First-principles data

## clean β-Si₃N₄(0001) slab, surface N atom (bonded to 3 Si, and to Si of the adsorbate; 0.1 Å below the adsorbate-free surface's top heavy atom) beside intact adsorbed SiH(NMe2)3, at a coverage of 0.67/nm²
PBEsol ΔSCF on r2SCAN+rVV10 geometries results
remark: its lab check passed, but had no case like this; the surface is metastable, as it has a lower form; at best metastable, as a reacted form is lower
BE(N 1s) relative to E_vac of the surface prior to adsorption (single-line experimental calibration): 403.57 eV
binding energy offset of the nitrogen 1s photoemission peak from the substrate's own peak: 0.75 eV

## a-In-Ga-O (cation ratio In:Ga = 1:5), Ga atom (bonded to 5 O at 1.88 to 2.00 Å) (the lower in coupling of 2 such), defect-free quenched configuration #5
LAK on r2SCAN geometries results
remark: such values missed their lab check; a learned potential made the glass
⁷¹Ga QCC (C_Q): 9.9 MHz